Simulation summary

tetragonal CdSnSSe (space group P4/mmm) / MACE-MPA-0 (machine-learned potential) / isotropic shear modulus μ (Hill approximation) 20.12 GPa / modulus of elasticity (Hill average) 53.21 GPa / second-order elastic constant C11 70.57 GPa / second-order elastic constant C12 42.49 GPa / second-order elastic constant C13 32.15 GPa / second-order elastic constant C33 95.59 GPa
orthorhombic Ga₄AlAs₅ (space group Imm2) / SevenNet-0 (machine-learned potential) / isotropic shear modulus μ (Hill approximation) 27.75 GPa / modulus of elasticity (Hill average) 72.12 GPa
tetragonal RbNaTa₂O₆ (space group P4/mmm), constrained to the KNaTa₂O₆ lattice / GGA-PBE / isotropic shear modulus μ (Hill approximation) 115.1 GPa / modulus of elasticity (Hill average) 290.0 GPa / second-order elastic constant C11 438.5 GPa / second-order elastic constant C12 87.72 GPa / second-order elastic constant C13 80.26 GPa
trigonal HfMoCP (space group P3m1) / PET-OMAD-S (machine-learned potential) / isotropic shear modulus μ (Hill approximation) 119.9 GPa / modulus of elasticity (Hill average) 302.5 GPa / second-order elastic constant C11 323.6 GPa / second-order elastic constant C12 112.9 GPa / second-order elastic constant C13 156.6 GPa / second-order elastic constant C33 445.4 GPa